First-principles data

formula; case; method; remark; result
dissociation of adsorbed SiCl₂ into adsorbed SiCl and Cl on the O-covered, Si-terminated CoSi₂(111) surface (10.8 O nm⁻²); surface cell area 1.12 nm²; harmonic transition-state theory on optB88-vdW//rev-vdW-DF2; "the same calculation in rev-vdW-DF2 missed its lab check on clean surfaces' barriers; the surface itself rearranges; the layer rearranges into a lower form than its reference; an adsorbed state may be short-lived; the layer has a lower arrangement that the search missed; may include a further rebuilding of the surface; only an estimate, as no saddle converged; may be too fast, as any rise to the separated fragments isn't counted"; log10 of the reverse reaction rate per site in s⁻¹ at unit coverages and 300 °C 2.7
the reaction Ir(CH2CHCHCH2)(Cp)* + O* → Ir(cyclo[CCHCHCHCH])(CH2CHCHCH2)* + OH* on Ir(111); -; harmonic transition-state theory on RPBE//rev-vdW-DF2; "an adsorbate's ring lies on the surface, and has nearly left its metal; a lower path, on which other bonds change too, may exist"; log10 of the reverse reaction rate per site in s⁻¹ at unit coverages and 300 °C -4.7
surface step HCl* + O* → OH* + Cl* over Si/Ti-terminated Ti₅Si₃(0001); -; harmonic transition-state theory on optB88-vdW//rev-vdW-DF2; "the same calculation in rev-vdW-DF2 missed its lab check on barriers; the program warned about an electronic state"; log10 of the reverse reaction rate per site in s⁻¹ at unit coverages and 300 °C 1.2
step CH₃NCH* → CH₃N* + CH* on the θ phase of CuAl₂, (101) facet, Al/Cu-terminated; -; harmonic transition-state theory on RPBE//rev-vdW-DF2; "a lower path, on which other bonds change too, may exist; a lower minimum than the products' lies just after the saddle"; log10 of the reverse reaction rate per site in s⁻¹ at unit coverages and 300 °C -2.3
bond scission SiH₂Cl₂* → SiH₂Cl* + Cl* on Ru/Si-terminated CsCl-structure RuSi(110) bearing 3.1 coadsorbed PF₃ per nm²; surface cell area 0.97 nm²; harmonic transition-state theory on RPBE//rev-vdW-DF2; the barrier may be too high, as the path starts above the reactants' lowest state; "log10 of the reverse reaction rate per site in s⁻¹ at unit coverages and 300 °C 4.9; log₁₀ of the reaction probability per gas-surface collision at 300 °C, without blocking by the layer -14.5"
reaction MoCp2* → Mo(cyclo[CCHCHCHCH])(Cp)* + H* on Mo(111); -; harmonic transition-state theory on optB88-vdW//rev-vdW-DF2; "the same calculation in rev-vdW-DF2 missed its lab check on barriers; an adsorbate's ring lies on the surface, and has nearly left its metal"; log10 of the reverse reaction rate per site in s⁻¹ at unit coverages and 300 °C 4.0
the reaction HCOOH* → HCOO* + H* on Ru(10-15) precovered with 1.2 dmbd per nm²; 1.69 nm² cell, dmbd: 2,3-dimethylbutadiene; harmonic transition-state theory on rev-vdW-DF2; this method missed its lab check on clean surfaces' barriers; log10 of the reverse reaction rate per site in s⁻¹ at unit coverages and 300 °C -1.2
the reaction Rh(CH2CHCHCH2)(Cp)* → Rh(Cp)* + CH2CHCHCH2* on Rh(211); -; harmonic transition-state theory on r2SCAN+rVV10//rev-vdW-DF2; "the same calculation in rev-vdW-DF2 missed its lab check on barriers; an adsorbate's ring lies on the surface, and has nearly left its metal; DFT didn't follow the whole path; the slab's lower magnetic state isn't used"; log10 of the reverse reaction rate per site in s⁻¹ at unit coverages and 300 °C 0.0